Formula & Symmetry & System & Functional & Minimum of the magnetic-ion character at the VBM and at the CBM (DMFT, 0 if gapless or if the gap is set by a wide band) [%] \\
\hline
Nb1 O4 Ti1 & Cmmm & double counting: following, kelvin: 600 & PBEsol+DMFT at 600 K & 0.0 \\
molybdenum oxide dichloride & C2/m & double counting: following, kelvin: 600 & PBEsol+DMFT at 600 K & 0.0 \\